* Si–N bond cleavage by water, assisted by acetic acid, in the aqueous phase for the silicon nitride cluster Si(NHSiH₃)₂(OH)–NHSiH₃, 3 additional explicit water molecules, 1 M etchant, associative pathway, not the lowest path found: ωB97M-V/SMD//B3LYP-D4 (remark: this method missed its lab check; ωB97M-V's Si-N barriers are far below those from measured etch rates) Gibbs energy of activation at 25 °C taken as the largest increase from the reactants or any preceding minimum 62.1 kJ/mol
* gaseous MoCl5(hmds), name: (bis(trimethylsilyl)amido)pentachloromolybdenum: ωB97M-V//ωB97X-D3(BJ) (remark: the ion is at best metastable) energy change of the cation on relaxation from the neutral geometry (with rearrangement) -2.09 eV